We ran DFT (r2SCAN) on Nb$_{2}$AlC on top of AlGaN$_{2}$(10-10) and found that its interfacial energy is -0.20 J/m².
When barium monosilicide on top of aluminum nitride (000-1) is calculated with DFT (r2SCAN), the interfacial energy is 1.67 J/m².
We ran r²SCAN+rVV10 with HSE06 band edges on a F-43m titanium cobalt antimonide (100)/I-42m copper zinc germanium selenide (001) junction and found that its valence-band offset (film minus the substrate) is -0.12 eV and its conduction-band offset (film minus the substrate) is 0.49 eV.
When an I-42m Cu$_{2}$CdSiTe$_{4}$(001)/F-43m zinc telluride (100) junction is calculated with r²SCAN+rVV10 with HSE06 band edges, the valence-band offset (film minus the substrate) is -0.33 eV and the conduction-band offset (film minus the substrate) is -1.23 eV.
We ran HSE06 + spin-orbit coupling on InAs/Zn0.875Mg0.125Te on InAs(110) (remark: this method failed a lab check: barrier for electrons) and found that its conduction-band offset (second layer minus the first layer) is 1.558 eV.
We ran r²SCAN+rVV10 with HSE06 band edges on P6$_{3}$mc indium nitride (11-20) covered by P4/mmm TiAlN$_{2}$(001) [rock salt (100)] (remark: this method failed a lab check: a barrier's change between two metals on one substrate) and found that its n-type barrier height is -0.87 eV and its p-type barrier height is 1.56 eV.
We ran r²SCAN+rVV10 with HSE06 band edges on F-43m gallium arsenide (110) covered by P6$_{3}$/mmc nickel arsenide (10-10) (remark: this method failed a lab check: a barrier's change between two metals on one substrate) and found that its n-type barrier height is 0.79 eV and its p-type barrier height is 0.52 eV. Experimentally, NiAs on GaAs has a Schottky barrier for electrons of 0.73 eV (n-type).
We ran DFT (r2SCAN) on largely disordered Tl$_{3}$Ru on top of a-Al$_{2}$O$_{3}$ (remark: a learned potential made the glass; this method failed its lab check) and found that its EWF is 4.017 eV.
We ran r²SCAN+rVV10 with HSE06 band edges on P4$_{2}$/mnm zinc fluoride (101) covered by P6$_{3}$/mmc rhenium(0001) (remark: this method failed a lab check: a barrier's change between two metals on one substrate) and found that its n-type barrier height is 1.91 eV and its p-type barrier height is 4.24 eV.
When a Ti$_{2}$CCl$_{2}$ contact to 1L MoSi$_{2}$N$_{4}$ is calculated with r²SCAN+rVV10, the unrelaxed work of separation W$_{sep}$ is 0.286 J/m², the interfacial separation d$_{int}$ is 3.301 Å, the contact work function is 4.865 eV and the vacuum-level shift ΔE$_{vac}$ upon sheet adsorption is -0.015 eV.
We ran r²SCAN+rVV10 on a bismuth(0001) contact to 1L molybdenum ditelluride and found that its unrelaxed work of separation W$_{sep}$ is 0.302 J/m², its interfacial separation d$_{int}$ is 3.433 Å, its contact work function is 4.219 eV and its vacuum-level shift ΔE$_{vac}$ upon sheet adsorption is -0.195 eV.
We ran r²SCAN with HSE06 band edges on sodium on top of diamond(111) (remark: this method failed its lab check) and found that its n-type barrier height is 3.56 eV and its p-type barrier height is 1.74 eV.
When NiSi$_{2}$(001)/Si(001) interface with As substituted for Si (1.69·10¹⁴ at./cm²) is calculated with hybrid DFT (HSE06) (remark: an idealized interface; the same calculation in r2SCAN failed its lab check), the interfacial segregation energy (Si bulk reference) is -0.31 eV, the interfacial segregation energy relative to bulk NiSi$_{2}$ is -0.66 eV and the partition energy ΔE$_{part}$ (NiSi$_{2}$ − Si) is 0.36 eV.
We ran r²SCAN with HSE06 band edges on TiRe on top of AlGaSb$_{2}$(001) (remark: this method failed its lab check) and found that its n-type barrier height is 0.58 eV and its p-type barrier height is 0.27 eV.
When Fm-3m titanium nitride (100) with a Pmc2$_{1}$ AlGaN$_{2}$(010) overlayer is calculated with r²SCAN+rVV10 (remark: this method missed its lab check), the film electronic permittivity (out-of-plane) is 4.76.
We ran r²SCAN+rVV10 on Fm-3m tantalum carbide (100) with a P2$_{1}$ HZO(001) overlayer (remark: this method missed its lab check) and found that its bulk-crystal DC dielectric constant of the film material in the thickness direction is 19.9 and its bulk high-frequency dielectric constant of the film material along the film normal is 4.82.
When aluminum impurity on the Si site at the C49 TiSi$_{2}$(010)/Si(001) interface (1.69·10¹⁴ at./cm²) is calculated with hybrid DFT (HSE06) (remark: a nearly equal site gives another shift; the contact is strongly strained; an idealized interface; the same calculation in r2SCAN failed its lab check), the E(Si site, interior of Si) − E(main interface site) is 1.32 eV, the E(Si site, 3rd atomic layer of Si) − E(main interface site) is 0.71 eV, the energy change on moving the impurity from the main interface site to a substitutional site in the first silicon atomic layer is 0.00 eV, the ΔE (Si-substitutional, 1st atomic layer of C49-TiSi$_{2}$, vs. main interface site) is 0.17 eV and the relative energy of a dopant substituting for Si in bulk C49-TiSi$_{2}$ (main interface site = 0) is 0.31 eV.
We ran r²SCAN+rVV10 on I-42m Zr$_{3}$GeO$_{8}$(001) with a C2/m niobium diantimonide (001) overlayer (remark: this method failed a lab check: work of separation) and found that its work of interfacial separation is 1.78 J/m².
When I4$_{1}$/a CaZnF$_{4}$(101) with a F-43m cadmium telluride (110) overlayer is calculated with r²SCAN+rVV10, the work of interfacial separation is 0.36 J/m², the shortest distance across the interface is 2.26 Å and the interface dipole Δ is 0.19 eV.
We ran r²SCAN+rVV10 with HSE06 band edges on Al3Sc(111) on Al2O3(0001) (corundum structure) and found that its n-type barrier height is 4.65 eV.
When graphene with a P4$_{2}$/nmc zirconia(101) overlayer is calculated with r²SCAN+rVV10 (remark: it rests on a soft mode; an idealized interface; this method failed its lab check), the inverse areal capacitance of the interface with ions free to relax is 10.7 m²/F and the ΔEOT (relaxed ions) is 3.7 Å.
When Pt(001) on Si2N2O(110) (sinoite structure) is calculated with r²SCAN+rVV10 (remark: this method failed its lab check), the work of separation (WoS) is 2.13 J/m², the work of adhesion (lesser of the work of separation and twice the metal surface energy) is 2.13 J/m² and the contact angle is 98 °.
We ran r²SCAN+rVV10 on Ibam silicon diselenide (100) with a Pnma SrCaGe(101) overlayer and found that its work of interfacial separation is 0.41 J/m², its shortest distance across the interface is 2.45 Å and its interface dipole Δ is -1.21 eV.
When I-42d CdSnP2(100) on P-4m2 AlGaAs2(001) [zincblende (100)], fit 4 is calculated with r²SCAN+rVV10 with dielectric-dependent hybrid r²SCAN band edges (remark: not checked against measurements), the valence-band offset (film minus the substrate) is -0.10 eV and the conduction-band offset (film minus the substrate) is -0.67 eV.
When amorphous SiO2/largely crystalline HfO2 with an oxide layer of Nd, at 3.6×10¹⁴ cations/cm² is calculated with r²SCAN with HSE06's opening (remark: a learned potential made the glass; this method failed its lab check; 4f levels left out), the calculated slab bandgap is 4.967 eV.
When R3m IGZO(11-20) with a P3$_{1}$21 tellurium(10-10) overlayer is calculated with r²SCAN+rVV10, the work of interfacial separation is 0.45 J/m², the shortest distance across the interface is 2.30 Å and the interface dipole Δ is -0.41 eV.
When Fm-3m gold(100) with a C2/m alumina(100) overlayer is calculated with r²SCAN+rVV10 (remark: this method missed its lab check), the out-of-plane static ε$_{r}$ of the film is 8.12.
When R-3m thallium bismuth telluride (0001) with a Pm-3m YZn(111) overlayer is calculated with r²SCAN+rVV10 (remark: this method failed a lab check: work of separation), the work of interfacial separation is 1.75 J/m².
We ran hybrid DFT (HSE06) on (010)-oriented ScSi contact on (001)-oriented silicon, with aluminum substituted for silicon at the interface (1.69·10¹⁴ at./cm²) (remark: a nearly equal site gives another shift; a lone dopant may differ; an idealized interface; the same calculation in r2SCAN failed its lab check) and found that its E(Si site, interior of Si) − E(main interface site) is 1.29 eV, its E(Si site, 3rd atomic layer of Si) − E(main interface site) is 0.05 eV, its energy for Si-site substitution in the second atomic layer of Si with respect to the main interfacial site is 0.00 eV and its energy difference ΔE (Si site in the bulk-like region of ScSi minus main interfacial site) is 0.98 eV.
When P-4m2 HgCdTe2(100) [zincblende (110)] on I4/m Ba2CaWO6(112) is calculated with r²SCAN+rVV10 with HSE06 band edges, the valence-band offset (film minus the substrate) is 2.77 eV and the conduction-band offset (film minus the substrate) is -1.04 eV.
We ran DFT (r2SCAN) on crystalline W3ScN4 on amorphous HfO2 with 2 O/nm² between them (remark: a learned potential made the glass) and found that its work function of the metal surface exposed by separating the interface is 4.542 eV and its unrelaxed work of separation is 3.767 J/m².
We ran r²SCAN with HSE06 band edges on TiIr on Ga2AsSb(001) (remark: this method failed its lab check) and found that its n-type barrier height is 0.02 eV and its p-type barrier height is 0.39 eV.